Computed values

DFT-r2SCAN gives LiAgF4 in C2/m a ρ of 4.31 g/cm3, an energy relative to the most stable decomposition products of 10 meV per atom and a cohesion energy of 3.19 eV per atom.

DFT-r2SCAN gives CoAlB3O7(OH) in P-43m, no. 215 a ρ of 4.13 g/cm3, an energy relative to the most stable decomposition products of 16 meV per atom and a cohesion energy of 6.02 eV per atom.

DFT-r2SCAN predicts that Sr3ZrSe5 in C2/m, no. 12 has a ρ of 4.32 g/cm3, an energy relative to the most stable decomposition products of 29 meV per atom and a cohesion energy of 4.72 eV per atom.

r²SCAN+rVV10 gives K2CaY2Te5 in R3m a ρ of 4.47 g/cm3, an energy relative to the most stable decomposition products of 41 meV per atom and a cohesion energy of 4.20 eV per atom.

r²SCAN+rVV10 predicts that In4Sb3As in P-43m, no. 215 has a ρ of 5.66 g/cm3, an energy relative to the most stable decomposition products of 15 meV per atom, a cohesion energy of 2.98 eV per atom and a density of states at the Fermi energy of 0.00 per eV per atom.

DFT-HSE06 predicts that La4YTi4N10 in I4/mmm, no. 139 has a ρ of 6.09 g/cm3.

DFT-r2SCAN gives Sc2InN3 in I4/mmm a ρ of 5.78 g/cm3, an energy relative to the most stable decomposition products of 95 meV per atom and a cohesion energy of 5.53 eV per atom.

r²SCAN+U gives Sr3NiO5 in C2/c, no. 15 a ρ of 5.38 g/cm3 and an energy relative to the most stable decomposition products of 12 meV per atom.

DFT-r2SCAN predicts that AuIr2O2F8 in P-1, no. 2 has a ρ of 6.57 g/cm3, a cohesion energy of 3.63 eV per atom and a density of states at the Fermi energy of 0.263 per eV per atom.

DFT-r2SCAN predicts that SrCuMoN3 in P21/c, no. 14 (NM calculation) has a ρ of 5.27 g/cm3 and a cohesion energy of 4.91 eV per atom.

DFT-r2SCAN predicts that Ca3SnO4 in P21/m, no. 11 has a ρ of 4.29 g/cm3, an energy relative to the most stable decomposition products of 70 meV per atom and a cohesion energy of 5.34 eV per atom.

r²SCAN+rVV10 gives AgCuPtS2 in P21/m, no. 11 a ρ of 8.42 g/cm3, an energy relative to the most stable decomposition products of 111 meV per atom and a cohesion energy of 4.13 eV per atom.